Calculated properties

PBE predicts that ScAlIn2N4 in P2/m (under -1% of biaxial strain in the (001) plane (on the ordered crystal's own axes)) has a calculated widest gap near the Fermi level of 0.826 eV and a calculated gap between filled and empty levels of 0.826 eV. HSEsol gives Au substituting for Mg (site 3 of 7) in CdMg7S6Te2 in P3m1 (14.3% Au) a calculated widest gap near the Fermi level of 0.214 eV and a calculated gap between filled and empty levels of 0.000 eV.